| Crystal | Space group | Case | Theory | Remark | Result |
|---|---|---|---|---|---|
| ZrVSnSe₆ | Cm, monoclinic | ultrathin sheet, 2 layers | r2SCAN | doubtful | spin polarization near EF 67.58 % |
| Cu₈Li₅Zn | C2/m, monoclinic | - | HSE06 | doubtful: it includes the strain energy of another functional's geometry | ΔHf -0.04 eV atom⁻¹ |
| Al5Si | P31m | Sb substituting for Si, 1 in 12 | PBEsol+D3(BJ) | - | electronic DOS in a window of about ±0.4 eV centered on the Fermi energy 0.432 states/eV per atom |
| Ag₂BiO₃ | Pc, monoclinic | - | PBEsol | - | ΔHf -0.57 eV atom⁻¹ |
| Hf₄VN₄ | I4/m, tetragonal | - | TM | doubtful: it includes the strain energy of another functional's geometry | ΔHf -1.60 eV atom⁻¹ |
| Zr₂TiAl₃ | P6₃/mmc, hexagonal | V(Ti) (q = 0), 36-atom cell | vdW-DF3-opt2 | doubtful: the average over energy may be far from the value at the Fermi level itself, and can even change the other way | electronic DOS in a window of about ±0.4 eV centered on the Fermi energy 0.882 states/eV per atom |
| YC (yttrium monocarbide) | C2/m, monoclinic | (0 1 0)-oriented surface, 5.2 Å film | r2SCAN | - | calculated energy band gap 0.00 eV |
| Ni₂B (dinickel boride) | I4/mcm, tetragonal | S(B), 1 in 8 | r2SCAN+SOC | doubtful: it includes the strain energy of another functional's geometry | energy of substitution 1.32 eV |
| TiHf2NbO8 | P1 | - | HSE06 | - | electronic DOS in a window of about ±0.4 eV centered on the Fermi energy 0.063 states/eV per atom; spin polarization near EF 76.75 %; maximum local spin moment 0.677 μB |
| SrZn₃(112̄0) | R3̄m, rhombohedral | 4.3 Å film | MACE-MPA-0 (machine-learned potential) | - | surface formation energy 0.67 J/m² |
| PtPdNi₂(112̄0) | R3̄m, rhombohedral | 8.0 Å film | GAM | - | workfunction 4.64 eV |
| Cr4N | Fdd2 | - | PBEsol+DMFT | - | calculated energy band gap 0.00 eV |
| Cs₂PdHgCl₆(1 0 0) | I4/mmm, tetragonal | 3.7 Å film | r2SCAN | - | VBM depth below vacuum 5.91 eV |
| 1T-TiTe2 | P-3m1 | Bi substituting for Ti, 1 in 9 | rVV10 | - | electronic DOS in a window of about ±0.4 eV centered on the Fermi energy 0.551 states/eV per atom |
| TaSn | P213 | - | r2SCAN | - | cell volume per atom 19.9 A^3/atom |
| TaVMo₆ | P4/mmm, tetragonal | - | LDA | - | electronic DOS in a window of about ±0.4 eV centered on the Fermi energy 0.543 states/eV per atom |